DFT results

diamond-cubic Ge [Fd-3m], B on Ge's site next to S on Ge's site, at the measured lattice, charge 0, spin 1/2, about Cs symmetry, nucleus: Ge with 3 Ge at 2.42 to 2.43 Å, with the most spin
functional: PBEsol on HSE06 geometries
net spin within the atom's Voronoi cell: 0.286 electrons

monoclinic zirconium(IV) oxide, Os atom occupying a Zr lattice site, charge 0, spin 1, about C1 symmetry, nucleus: Zr with 7 O at 2.06 to 2.33 Å, 3.36 Å from the atom with the most spin
functional: r²SCAN on HSE06 geometries
net spin within the atom's Voronoi cell: 0.002 electrons